First-principles data

- C12H12F4O8Zn (P-1, triclinic), (01-1) slab, top layer a half layer of H, then H, from the bulk band edges: HSE06 VBM depth below vacuum 6.62 eV
- cesium rubidium bismuth fluoride (Cs2RbBiF6) (Fm-3m, cubic), (110) slab, top layer 2 F, then Cs2RbBiF2, from the bulk band edges: HSE06 VBM depth below vacuum 6.34 eV